Computed values

According to RPBE, a selenium–hydrogen defect pair (Se_S–Hᵢ) in 2H-molybdenum disulfide (2H polytype, experimental lattice, charge 0, C1 symmetry) has a H–S bond length at the defect of 1.417 angstrom.

At the RPBE level, a vacancy of W next to interstitial H in 2H-WS2 (space group P63/mmc) (2H polytype, at the measured lattice, charge -2, Cs symmetry) shows a H–S bond length at the defect of 1.362 angstrom.

According to PBEsol at r2SCAN's lattice, a hydrogen interstitial defect (Hᵢ) in cubic zinc sulfide (+1 charge state, C_3v configuration) has a H–S bond length at the defect (64-site supercell, single k-point) of 1.362 angstrom.